Computed values

compound & case & theory & remark & log₁₀ of the upper-bound high-pressure-limit rate coefficient in s⁻¹ at 200 °C & log₁₀ of the upper-bound high-pressure-limit rate coefficient in s⁻¹ at 300 °C & log₁₀ of the upper-bound high-pressure-limit rate coefficient in s⁻¹ at 400 °C \\
\hline
the gas-phase reaction GaCl2(OSiH3) → GaCl2 + OSiH3 & - & a collision-limit estimate on ωB97M-V//PBE0-D3(BJ) & not checked against measurements & -28.1 & -19.9 & -14.2 \\
the gas-phase reaction CrCl4 → CrCl3 + Cl & - & a collision-limit estimate on r2SCAN-D4//PBE0-D3(BJ) & not checked against measurements & -14.8 & -9.3 & -5.3 \\
gas-phase reaction GeCl(OiPr)3 → GeCl(OiPr)2 + OiPr & - & a collision-limit estimate on r2SCAN-D4//PBE0-D3(BJ) & not checked against measurements & -17.5 & -10.7 & -6.0 \\
gas-phase reaction Se(OH) → Se + OH & - & a collision-limit estimate on ωB97M(2)//PBE0-D3(BJ) & not checked against measurements & -15.1 & -9.7 & -6.0 \\
gas-phase reaction HfCl(OMe)3 → HfCl(OMe)2 + OMe & - & a collision-limit estimate on ωB97M-V//PBE0-D3(BJ) & not checked against measurements & -34.9 & -25.4 & -18.7 \\
gas-phase reaction TiI → Ti + I & - & a collision-limit estimate on ωB97M-V//PBE0-D3(BJ) & not checked against measurements; a ground state's spin is unsure & -15.7 & -10.4 & -6.7 \\
the gas-phase reaction ReCl(CO)5 → Re(CO)5 + Cl & - & a collision-limit estimate on r2SCAN-D4//PBE0-D3(BJ) & not checked against measurements & -20.8 & -14.2 & -9.5 \\
the gas-phase reaction HfCp2(OEt)2 → HfCp2(OEt) + OEt & - & a collision-limit estimate on ωB97M(2)//PBE0-D3(BJ) & not checked against measurements & -25.8 & -17.6 & -11.9 \\
the gas-phase reaction AlF3(py) → AlF3 + pyridine & py: pyridine & a collision-limit estimate on r2SCAN-D4//PBE0-D3(BJ) & not checked against measurements & -2.4 & 1.1 & 3.6 \\
gas-phase reaction Co(CO)2(NO)(PMe3) → Co(CO)2(NO) + PMe3 & - & a collision-limit estimate on PBE0-D3(BJ) & not checked against measurements; the functionals disagree widely & 0.0 & 3.4 & 5.7 \\
gas-phase reaction NbOCl3 → NbOCl2 + Cl & - & a collision-limit estimate on r2SCAN-D4//PBE0-D3(BJ) & not checked against measurements & -31.9 & -23.2 & -17.2 \\
gas-phase reaction AsMe2(iPr) → AsMe2 + iPr & - & a collision-limit estimate on ωB97M(2)//PBE0-D3(BJ) & not checked against measurements & -8.7 & -3.7 & -0.2 \\
gas-phase reaction GeCl3(SMe) → GeCl3 + SMe & - & a collision-limit estimate on r2SCAN-D4//PBE0-D3(BJ) & not checked against measurements & -12.0 & -6.7 & -2.9 \\
the gas-phase reaction As(NiPr2)3 → As(NiPr2)2 + NiPr2 & - & a collision-limit estimate on r2SCAN-D4//PBE0-D3(BJ) & not checked against measurements & 4.1 & 7.2 & 9.4 \\
the gas-phase reaction LiCp → Li + Cp & - & a collision-limit estimate on r2SCAN-D4//PBE0-D3(BJ) & not checked against measurements & -19.8 & -13.2 & -8.6 \\
gas-phase reaction Pd(acnac)2 → Pd(acnac) + acnac & acnac: 4-methylamino-3-penten-2-onato & a collision-limit estimate on r2SCAN-D4//PBE0-D3(BJ) & not checked against measurements & -18.8 & -11.7 & -6.6 \\